Calculated properties

When Ca2Ni5B2 (R-3m) is calculated with r2SCAN, the crystal density is 5.84 g/cm³, the formation energy with respect to competing phases is 6 meV per atom, the cohesive energy Ec is 4.75 eV per atom and the total DOS at the Fermi energy is 0.45 per eV per atom.
When tetragonal CsCrBrCl2 (P4/mbm) is calculated with r²SCAN+U+rVV10, the crystal density is 4.06 g/cm³ and the formation energy with respect to competing phases is 20 meV per atom.
When hexagonal ThCo3Ni2 (P6/mmm) is calculated with r2SCAN, the crystal density is 10.39 g/cm³, the formation energy with respect to competing phases is 5 meV per atom, the cohesive energy Ec is 5.10 eV per atom and the total DOS at the Fermi energy is 0.79 per eV per atom.
When hexagonal Ba2Pt3 (P6_3/mmc) is calculated with r²SCAN+rVV10, the crystal density is 11.52 g/cm³, the cohesive energy Ec is 5.31 eV per atom and the total DOS at the Fermi energy is 0.28 per eV per atom.
We ran r²SCAN+U on monoclinic Li2MoO3 (C2/m) and found that its crystal density is 4.69 g/cm³ and its formation energy with respect to competing phases is 18 meV per atom. Measurements on Li2MoO3 (α, cubic, Fm-3m) find a density of 4.89 g/cm³ (X-ray density, X-ray diffraction).
We ran r2SCAN on monoclinic SrEu(SO3)2 (Pm) and found that its crystal density is 4.73 g/cm³, its formation energy with respect to competing phases is 88 meV per atom and its cohesive energy Ec is 5.02 eV per atom.
When hexagonal K3Na2Se4I (P6_3/mmc) is calculated with r²SCAN+rVV10, the crystal density is 3.11 g/cm³, the formation energy with respect to competing phases is 29 meV per atom and the cohesive energy Ec is 2.89 eV per atom.
When orthorhombic Hg4SO4 (Fddd) (without spin polarization) is calculated with r2SCAN, the crystal density is 8.32 g/cm³, the cohesive energy Ec is 2.48 eV per atom and the total DOS at the Fermi energy is 0.13 per eV per atom.
When hexagonal Ce2MgB6C3 (P6/mmm) is calculated with r2SCAN, the crystal density is 5.15 g/cm³, the formation energy with respect to competing phases is 12 meV per atom, the cohesive energy Ec is 6.29 eV per atom and the total DOS at the Fermi energy is 0.34 per eV per atom.
We ran r2SCAN on Cr2GeC MAX phase (P6_3/mmc) and found that its crystal density is 6.57 g/cm³, its formation energy with respect to competing phases is -10 meV per atom, its cohesive energy Ec is 4.66 eV per atom and its total DOS at the Fermi energy is 0.71 per eV per atom. When it is measured, the density is 6.88 g/cm³ (theoretical density from lattice parameters).
We ran PBE on tetragonal NaZnSb (P4/nmm) and found that its crystal density is 4.66 g/cm³, its formation energy with respect to competing phases is 7 meV per atom, its cohesive energy Ec is 1.94 eV per atom and its total DOS at the Fermi energy is 0.133 per eV per atom.
We ran r²SCAN+rVV10 on rhombohedral LiEuCl3 (R3c) and found that its crystal density is 3.76 g/cm³, its formation energy with respect to competing phases is 61 meV per atom and its cohesive energy Ec is 4.08 eV per atom.